Simulation summary

According to r2SCAN+rVV10, Zn2IrSb (P42nm, No. 102) has a density of 9.58 g/cm³, a cohesive energy of 3.53 eV/atom and a states at Fermi level of 0.024 per eV per atom.
According to DFT-r2SCAN, AlHfC (P3, No. 143) has a density of 8.61 g/cm³, an energy above competing phases of 51 meV/atom, a cohesive energy of 6.55 eV/atom and a states at Fermi level of 0.14 per eV per atom.
At the DFT-r2SCAN level, V3Fe3Sn4 (P4/mmm) shows a density of 7.32 g/cm³, an energy above competing phases of 267 meV/atom, a cohesive energy of 3.94 eV/atom and a states at Fermi level of 0.76 per eV per atom.
At the DFT-r2SCAN level, Ba(BF4)2 (Fddd) shows a density of 3.33 g/cm³, an energy above competing phases of 27 meV/atom and a cohesive energy of 5.42 eV/atom.
According to DFT-r2SCAN, BaPd3Si5 (C2/m) has a density of 5.69 g/cm³, an energy above competing phases of 36 meV/atom, a cohesive energy of 4.69 eV/atom and a states at Fermi level of 0.28 per eV per atom.
At the DFT-r2SCAN level, AgTmKO2 (P21/m, No. 11) shows a density of 7.17 g/cm³, an energy above competing phases of 81 meV/atom and a states at Fermi level of 0.06 per eV per atom.
At the r2SCAN+rVV10 level, AgAu4Zn2Al (P4/mmm) shows a density of 13.70 g/cm³, an energy above competing phases of 24 meV/atom, a cohesive energy of 3.40 eV/atom and a states at Fermi level of 0.25 per eV per atom.
According to r2SCAN+U, Tl2NiGeO5 (P21/m) has a density of 7.85 g/cm³ and an energy above competing phases of 76 meV/atom.
According to DFT-r2SCAN, TmMnB4 (Pbam) has a density of 7.88 g/cm³, an energy above competing phases of -82 meV/atom and a states at Fermi level of 0.28 per eV per atom.
At the DFT-r2SCAN level, Ga3ScO6 (P-1, No. 2) shows a density of 5.23 g/cm³, an energy above competing phases of 14 meV/atom and a cohesive energy of 5.47 eV/atom.
At the r2SCAN+U level, SrCuAs (P63/mmc) shows a density of 5.59 g/cm³.
At the LAK level, MgNaP (P4/nmm, No. 129) shows a density of 2.07 g/cm³ and an energy above competing phases of 22 meV/atom.